Computed values

NdCd [Pm-3m] by DFT-r2SCAN (remark: metallic, and in good metals electrons carry most of the heat) => K/G 2.57, longitudinal sound velocity 3.24 km s⁻¹, shear-wave speed c_s 1.64 km s⁻¹, Debye sound velocity v_D 1.84 km s⁻¹, Debye temperature (Θ_D) 180 K, minimum lattice thermal conductivity κ_min 0.39 W/mK
monoclinic C₈H₁₀Cl₂MnN₄O₂ [C2/c] by r2SCAN+rVV10 => K/G 3.19, longitudinal sound velocity 3.63 km s⁻¹, shear-wave speed c_s 1.71 km s⁻¹, Debye sound velocity v_D 1.92 km s⁻¹, Debye temperature (Θ_D) 260 K, minimum lattice thermal conductivity κ_min 0.81 W/mK
Ti5ZnIn4 [P4/mmm] by DFT-r2SCAN (remark: metallic, and in good metals electrons carry most of the heat) => K/G 1.58, longitudinal sound velocity 5.19 km s⁻¹, shear-wave speed c_s 3.04 km s⁻¹, Debye sound velocity v_D 3.37 km s⁻¹, Debye temperature (Θ_D) 380 K, minimum lattice thermal conductivity κ_min 0.90 W/mK
monoclinic C₁₀H₁₅NO [P2₁] by r2SCAN+rVV10 => K/G 2.01, longitudinal sound velocity 4.06 km s⁻¹, shear-wave speed c_s 2.22 km s⁻¹, Debye sound velocity v_D 2.48 km s⁻¹, Debye temperature (Θ_D) 369 K, minimum lattice thermal conductivity κ_min 1.2 W/mK